Computed values

antimony trisulfide (Sb₂S₃) [No. 169], under an applied pressure of 2 GPa by PBE0@PBE => computed smallest direct gap 2.355 eV; vs measured: Sb2S3 (Pnma) at ambient pressure: smallest direct gap 1.72 eV (single crystal, optical absorption)
MgNaP [No. 129] by r2SCAN => volume 21.3 Å³/atom
Mg₇Se₂Te₅ [No. 160] by PBE => mean electron mass 0.21 m_e
NaP2SbSe6 [C2] by r2SCAN+D3(BJ) => hole mass (harmonic mean over directions) 1.050 m_e